Computed values

compound	case	functional	remark	result
adsorbate-free α-Al2O3(0001)	ordered monolayer of the amine C4H11N (R-NH2 → RNH2*, R = butyl), 3.41 molecules/nm², 2 per cell	rev-vdW-DF2	not checked against measurements	reaction energy per molecule (from the uncoated surface and the gas, negative if favourable) -2.04 eV; reaction energy per area (from the uncoated surface and the gas, negative if favourable) -6.9 eV/nm²
clean cobalt (0001) surface	ordered monolayer of the phosphonic acid C8H19O3P (R-PO(OH)2 → RPO3H* + ½ H2, R = octyl), 4.76 molecules/nm², 1 per cell	BEEF-vdW on rev-vdW-DF2 geometries	not checked against measurements	reaction energy per molecule (from the uncoated surface and the gas, negative if favourable) -1.72 eV; work function of the uncoated surface 5.14 eV
bare monoclinic HfO2(001)	ordered monolayer of the sulfonic acid C4H10O3S (R-SO3H → RSO3* + H*, R = butyl, H* on a surface anion), 3.79 molecules per nm², 1 per cell	rev-vdW-DF2	not checked against measurements	reaction energy per molecule (from the uncoated surface and the gas, negative if favourable) -3.09 eV; reaction energy per area (from the uncoated surface and the gas, negative if favourable) -11.7 eV/nm²
clean ruthenium (0001) surface	ordered monolayer of the phosphonic acid C11H26NO3P (R-PO(OH)2 → RPO3H* + ½ H2, R = 11-aminoundecyl), 3.97 molecules/nm², 1 per cell	BEEF-vdW on rev-vdW-DF2 geometries	not checked against measurements	reaction energy per molecule (from the uncoated surface and the gas, negative if favourable) -2.27 eV; work function of the uncoated surface 5.23 eV
bare (111) surface of Cu2O	ordered monolayer of the phosphonic acid C11H23O3P (R-PO(OH)2 → RPO3H* + H*, R = undec-10-enyl, H* on a surface anion), 3.23 molecules/nm², 1 per cell	rev-vdW-DF2	not checked against measurements; a non-stoichiometric surface may be more stable; includes a rearrangement of the surface	reaction energy per molecule (from the uncoated surface and the gas, negative if favourable) -2.95 eV; reaction energy per area (from the uncoated surface and the gas, negative if favourable) -9.5 eV/nm²
clean copper (100) surface	ordered monolayer of the phosphonic acid C2H7O3P (R-PO(OH)2 → RPO3H* + ½ H2, R = ethyl), 3.94 molecules/nm², 1 per cell	optB88-vdW on rev-vdW-DF2 geometries	not checked against measurements	reaction energy per molecule (from the uncoated surface and the gas, negative if favourable) -1.95 eV
(0001) plane of low quartz (α-SiO2) with a silanol number of 9.7 OH/nm² (all geminal)	ordered monolayer of the silanetriol C11H26O4Si (O-H* + R-Si(OH)3 → O-Si(OH)2R* + H2O, R = 11-hydroxyundecyl), 4.87 molecules/nm², 1 per cell	r2SCAN+rVV10 on rev-vdW-DF2 geometries	not checked against measurements; the silanes aren't cross-linked; includes a rearrangement of the surface	reaction energy per molecule (from the uncoated surface and the gas, negative if favourable) -1.43 eV
bare W(110)	ordered monolayer of the alkyne C12H5F17 (R-C≡CH → RCC* + ½ H2, R = 1H,1H,2H,2H-perfluorodecyl), 2.36 molecules per nm², 1 per cell	BEEF-vdW on rev-vdW-DF2 geometries	not checked against measurements	reaction energy per molecule (from the uncoated surface and the gas, negative if favourable) -4.18 eV; work function of the uncoated surface 5.07 eV
clean platinum (111) surface	ordered monolayer of the thiol C18H38S (R-SH → RS* + ½ H2, R = octadecyl), 4.28 molecules/nm², 2 per cell	BEEF-vdW on rev-vdW-DF2 geometries	not checked against measurements	reaction energy per molecule (from the uncoated surface and the gas, negative if favourable) -2.21 eV; work function of the uncoated surface 5.92 eV
clean molybdenum (110) surface	ordered monolayer of the phosphonic acid C6H7O3P (R-PO(OH)2 → RPO3* + H2, R = phenyl), 4.09 molecules/nm², 2 per cell	r2SCAN+rVV10 on rev-vdW-DF2 geometries	not checked against measurements	reaction energy per molecule (from the uncoated surface and the gas, negative if favourable) -3.82 eV; work function of the uncoated surface 4.77 eV
bare monoclinic ZrO2(-111)	ordered monolayer of the phosphonic acid C10H6F17O3P (R-PO(OH)2 → RPO3H* + H*, R = 1H,1H,2H,2H-perfluorodecyl, H* on a surface anion), 3.38 molecules per nm², 3 per cell	BEEF-vdW on rev-vdW-DF2 geometries	not checked against measurements; protons moved, so the layer isn't quite the equation's product	reaction energy per molecule (from the uncoated surface and the gas, negative if favourable) -3.18 eV
bare wurtzite ZnO(10-10)	ordered monolayer of the phosphonic acid C18H39O3P (R-PO(OH)2 → RPO3H* + H*, R = octadecyl, H* on a surface anion), 3.98 molecules/nm², 2 per cell	optB88-vdW on rev-vdW-DF2 geometries	not checked against measurements; a proton has passed between the heads, so the equation gives their average form	reaction energy per molecule (from the uncoated surface and the gas, negative if favourable) -5.08 eV
bare anatase TiO2(101)	ordered monolayer of the amine C4H11N (R-NH2 → RNH2*, R = butyl), 3.45 molecules per nm², 2 per cell	rev-vdW-DF2	not checked against measurements	reaction energy per molecule (from the uncoated surface and the gas, negative if favourable) -1.46 eV; reaction energy per area (from the uncoated surface and the gas, negative if favourable) -5.0 eV/nm²
bare monoclinic WO3(001) substrate	ordered monolayer of the alcohol C8H18O (R-OH → RO* + H*, R = octyl, H* on a surface anion), 3.69 molecules/nm², 2 per cell	optB88-vdW on rev-vdW-DF2 geometries	not checked against measurements; protons moved, so the layer isn't quite the equation's product	reaction energy per molecule (from the uncoated surface and the gas, negative if favourable) -2.14 eV
H-terminated Si(111) (one H per surface Si atom)	ordered monolayer of the alkyne C10H18 (Si-H* + R-C≡CH → Si-CH=CHR*, R = octyl), 3.13 molecules/nm², 2 per cell	rev-vdW-DF2	not checked against measurements	reaction energy per molecule (from the uncoated surface and the gas, negative if favourable) -2.53 eV; reaction energy per area (from the uncoated surface and the gas, negative if favourable) -7.9 eV/nm²
bare (100) surface of TiN	ordered monolayer of the phosphonic acid C10H6F17O3P (R-PO(OH)2 → RPO3H* + ½ H2, R = 1H,1H,2H,2H-perfluorodecyl), 3.2 molecules/nm², 2 per cell	r2SCAN+rVV10 on rev-vdW-DF2 geometries	not checked against measurements	reaction energy per molecule (from the uncoated surface and the gas, negative if favourable) -4.14 eV; work function of the uncoated surface 2.79 eV